Calculated properties

At the r2SCAN+rVV10 level, hydroxylated anatase TiO2(001) at 4.7 terminal OH per 100 Å² after adsorbing 6.2 HF per 100 Å² (1.28 nm^2 surface supercell) (remark: a rebuilt layer, which a real surface needn't reach; from a provisional projection) shows a mean ICOHP of the intact O–Ti back bonds before modification, for surface O bonded to 1 H of the added atoms of -6.32 eV and a back-bond strength as mean ICOHP after modification, intact O–Ti bonds of surface O bonded to 1 added H of -2.62 eV.